Within GGA-PBEsol, monoclinic CoRh₃Ru₄ in Pm, monoclinic ((001) plane strained biaxially by +0.8%) is found to have a longest Co–X distance (X = first-shell neighbor) of 2.727 Å and a strain perpendicular to the (001) plane of -0.489 %. Co6CuAg in Pmm2 was studied in r²SCAN, where its longest Co–X distance (X = first-shell neighbor) equals 2.801 Å. Within GGA-PBEsol, monoclinic Ag₂CoLa₄ in C2/m, monoclinic (pressurized to 8 GPa) is found to have a longest Co–X distance (X = first-shell neighbor) of 2.521 Å and a ΔV/V_0 of -15.60 %. Within r²SCAN, orthorhombic NiCo₅ in Cmmm, orthorhombic is found to have a longest Co–X distance (X = first-shell neighbor) of 2.483 Å.